Computed values

[r2SCAN+rVV10] Y4SiSb2 (I-42d): D(EF) = 0.54 per eV per atom
[r2SCAN] triclinic Ag5AuSe3 (P-1, triclinic): PDOS(EF) of silver 4d orbitals per eV per atom of Ag = 0.009, PDOS(EF) of gold 5d orbitals per eV per atom of Au = 0.025, PDOS(EF) of selenium 4p orbitals per eV per atom of Se = 0.061